Cs2GaTiI6 (#71) by HSE06 → calculated bandgap 1.99 eV